Calculated properties

formula & symmetry & system & functional & remark & substitution energy E$_{sub}$ [eV] \\
\hline
2H delafossite silver aluminate & - & point defect Nb$_\text{Al}$, substitution level 1/8 & SevenNet-0 (machine-learned potential) & doubtful & 1.98 \\
BaNb4O6 & P4/mmm & Sn substituting for Nb (5-fold site), 1 in 16 & r2SCAN meta-GGA & - & 3.50 \\
La$_2$Cr$_2$C$_3$ & C2/m & point defect Mo$_\text{Cr}$, substitution level 1/8 & r2SCAN meta-GGA & - & -0.08 \\
MgPd$_3$In$_3$ & R$\bar{3}$m & point defect Ag$_\text{In}$, substitution level 1/12 & HSE06 hybrid DFT & doubtful: it includes the strain energy of another functional's geometry & 0.48 \\
Ba$_3$WO$_6$ (tribarium tungstate) & C2/m & point defect Se$_\text{O}$ (3-fold site), substitution level 1/24 & HSE06 hybrid DFT & doubtful: it includes the strain energy of another functional's geometry & 2.36 \\
Y$_3$Ag$_3$SnSe$_8$ & R$\bar{3}$m & point defect Pt$_\text{Ag}$, substitution level 1/6 & DFT-LDA & doubtful: it includes the strain energy of another functional's geometry & 0.77 \\
CaZnF$_5$ & C2/c & point defect Hg$_\text{Zn}$, substitution level 1/4 & MACE-MPA-0 (machine-learned potential) & - & 2.32 \\
NiCu8Al3 & C2 & Au substituting for Cu (site 5 of 5), 1 in 32 & vdW-DF2 & doubtful: it includes the strain energy of another functional's geometry & 0.24 \\
Ag3PSe4 & Pmn21 & Sn substituting for Ag (site 1 of 2), 1 in 12 & DFT (PBEsol) & - & 0.03 \\
TiGa$_2$F$_8$ & C2/m & point defect Pb$_\text{Ga}$, substitution level 1/6 & DFT (PBEsol) & - & 1.59 \\
Mg4Ag2Cu & R-3m & Sn substituting for Mg (11-fold site), 1 in 16 & r2SCAN meta-GGA & - & -0.14 \\
IrGe$_2$ & Fm$\bar{3}$m & point defect Si$_\text{Ge}$, substitution level 1/16 & BLYP & doubtful: it includes the strain energy of another functional's geometry & -0.39 \\
6R-tantalum disulfide & R3m & point defect Pt$_\text{Ta}$ (site 1 of 2), substitution level 1/8 & HSE06+D3(BJ) & - & 3.18 \\
lithium niobite (LiNbO$_2$) & - & point defect Ni$_\text{Nb}$, substitution level 1/8 & r2SCAN meta-GGA & - & 4.47 \\
MnS & Cmc21 & Sb substituting for S, 1 in 16 & DFT (PBEsol) & - & 2.49 \\
Cu3Au-type Ni$_3$In & - & point defect Sn$_\text{In}$, substitution level 1/8 & MACE-MPA-0 (machine-learned potential) & - & -0.57 \\
Ga$_4$As$_3$Bi & C2 & point defect Zn$_\text{Ga}$ (next to 2 As and 2 Bi), substitution level 1/24 & r2SCAN meta-GGA & - & 0.30 \\
rhombohedral LaCuO$_3$ & - & point defect Gd$_\text{La}$, substitution level 1/8 & DFT (PBEsol) & - & 0.38 \\
LaYAuSi$_3$ & Fmmm & point defect Zn$_\text{Au}$, substitution level 1/4 & HSE06 hybrid DFT & - & 1.02 \\
RbLaMo2O8 & P4/nnc & Ca substituting for Rb, 1 in 4 & HSE06 hybrid DFT & doubtful: it includes the strain energy of another functional's geometry & 0.38 \\
Sc$_2$Cu$_3$Ga & R$\bar{3}$m & point defect Li$_\text{Ga}$, substitution level 1/4 & DFT (PBEsol) & - & 1.51 \\
Sc$_2$NiAl$_8$ & P4/mmm & point defect Ti$_\text{Sc}$, substitution level 1/8 & r2SCAN+SOC & - & 0.40 \\
VSiC$_2$ & P3m1 & point defect Bi$_\text{Si}$ (site 2 of 3), substitution level 1/12 & rMS-RPBEl & doubtful: it includes the strain energy of another functional's geometry & 3.78 \\
Cd$_2$Hg$_3$Zn$_2$Te$_7$ & P1 & point defect Ga$_\text{Hg}$ (site 3 of 3), substitution level 1/6 & HSE06 hybrid DFT & doubtful: it includes the strain energy of another functional's geometry & 0.57 \\